According to PET-OMat-S (machine-learned potential), Cs6PAs [P-6m2, #187] has a bulk modulus of 9 GPa.